DFT results

Within r2SCAN, yttrium hafnium nitride (YHf$_3$N$_4$) (P6$_3$/mmc) is found to have a surface formation energy of the most favourable termination of the easiest face at the N-rich extreme of 1.75 J/m^2 and a Φ (lowest-energy face, lowest-energy termination, N-rich limit) of 5.75 eV.